Fe<sub>6</sub>O<sub>7</sub>F<sub>5</sub> (#5) by r2SCAN+U -> average Bader charge of Fe 1.99 e, average Bader charge of O -1.15 e, average Bader charge of F -0.78 e
intermetallic Ti<sub>2</sub>NbPd<sub>8</sub> (#12) by r2SCAN -> average Bader charge of Ti 1.55 e, average Bader charge of Nb 1.49 e, average Bader charge of Pd -0.57 e
intermetallic Mg<sub>6</sub>Pd<sub>5</sub>In (#71) by r2SCAN -> average Bader charge of Mg 1.58 e, average Bader charge of Pd -1.73 e, average Bader charge of In -0.83 e
intermetallic Ca<sub>2</sub>Rh<sub>3</sub>IrGa<sub>4</sub> (#115) by r2SCAN -> average Bader charge of Ca 1.45 e, average Bader charge of Rh -1.00 e, average Bader charge of Ir -1.16 e, average Bader charge of Ga 0.32 e
intermetallic Ca<sub>2</sub>Ag<sub>3</sub>Zn<sub>5</sub> (#115) by r2SCAN -> average Bader charge of Ca 1.41 e, average Bader charge of Ag -0.56 e, average Bader charge of Zn -0.23 e
intermetallic Y<sub>3</sub>RhPt<sub>8</sub> (#160) by r2SCAN -> average Bader charge of Y 1.83 e, average Bader charge of Rh -0.18 e, average Bader charge of Pt -0.66 e
K4NaCu3F12 (Im-3m) by r2SCAN -> average Bader charge of K 0.90 e, average Bader charge of Na 0.90 e, average Bader charge of Cu 1.53 e, average Bader charge of F -0.76 e
Ti3Pd2Al2 (R-3m) by r2SCAN -> average Bader charge of Ti 0.97 e, average Bader charge of Pd -2.09 e, average Bader charge of Al 0.64 e
Ca<sub>8</sub>CuN<sub>2</sub> (calcium copper nitride) (#12) by r2SCAN -> average Bader charge of Ca 1.13 e, average Bader charge of Cu -2.00 e, average Bader charge of N -2.12 e
C8H7N3O2 (P-1) by r2SCAN+rVV10 -> average Bader charge of C 0.58 e, average Bader charge of H 0.10 e, average Bader charge of O -1.19 e, average Bader charge of N -0.98 e
La<sub>5</sub>In<sub>2</sub>Si (lanthanum indium silicide) (#55) by r2SCAN -> average Bader charge of La 1.04 e, average Bader charge of In -1.63 e, average Bader charge of Si -1.96 e
CuInS<sub>2</sub> (copper indium sulfide) (#160) by r2SCAN -> average Bader charge of Cu 0.52 e, average Bader charge of In 1.26 e, average Bader charge of S -0.89 e
Rb<sub>2</sub>HAsO<sub>4</sub>·2H<sub>2</sub>O (#14) by r2SCAN -> average Bader charge of Rb 0.90 e, average Bader charge of H 0.63 e, average Bader charge of As 2.78 e, average Bader charge of O -1.29 e
Ag<sub>3</sub>Ni<sub>2</sub>RhO<sub>6</sub> (silver nickel rhodium oxide) (#12) by r2SCAN+U -> average Bader charge of Ag 0.65 e, average Bader charge of Ni 1.35 e, average Bader charge of Rh 1.57 e, average Bader charge of O -1.03 e
Ba<sub>2</sub>MnZrS<sub>6</sub> (barium manganese zirconium sulfide) (#14) by r2SCAN -> average Bader charge of Ba 1.52 e, average Bader charge of Mn 1.39 e, average Bader charge of Zr 2.14 e, average Bader charge of S -1.10 e
Hf2ZnSb3 (P-4m2) by r2SCAN -> average Bader charge of Hf 1.46 e, average Bader charge of Zn -0.15 e, average Bader charge of Sb -0.92 e
FeAl2I8 (C2/m) by r2SCAN+U+rVV10 -> average Bader charge of Fe 1.08 e, average Bader charge of Al 2.18 e, average Bader charge of I -0.68 e
ScFe<sub>6</sub>Ge<sub>6</sub> (scandium iron germanide) (#191) by r2SCAN -> average Bader charge of Sc 1.53 e, average Bader charge of Fe 0.14 e, average Bader charge of Ge -0.39 e
CuAu<sub>5</sub>Si (copper gold silicide) (#123) by r2SCAN -> average Bader charge of Cu 0.40 e, average Bader charge of Au -0.28 e, average Bader charge of Si 1.02 e
Nb<sub>4</sub>SnC<sub>2</sub>Sb (#187) by r2SCAN -> average Bader charge of Nb 1.31 e, average Bader charge of Sn -0.68 e, average Bader charge of C -1.89 e, average Bader charge of Sb -0.79 e
Ni<sub>12</sub>SiB<sub>5</sub> (#71) by r2SCAN -> average Bader charge of Ni 0.06 e, average Bader charge of Si 0.26 e, average Bader charge of B -0.19 e
intermetallic Ba<sub>5</sub>Au<sub>3</sub> (#12) by r2SCAN -> average Bader charge of Ba 1.01 e, average Bader charge of Au -1.69 e
HfSnS<sub>3</sub> (hafnium tin sulfide) (#11) by r2SCAN+rVV10 -> average Bader charge of Hf 2.22 e, average Bader charge of Sn 1.09 e, average Bader charge of S -1.10 e
Ti13Ge3 (Pmm2) by r2SCAN -> average Bader charge of Ti 0.42 e, average Bader charge of Ge -1.83 e